Simulation summary

wurtzite BP [P63mc, No. 186], +1% axial strain in the [0001] direction; PBEsol on HSE06 bands + spin-orbit coupling; longitudinal hole mobility μ_h (along the stress, T = 300 K): 1590 cm2/V·s [lab value: unstrained BP (zincblende, F-43m): hole mobility 500 cm²/(V s) (300 K, heavy holes)]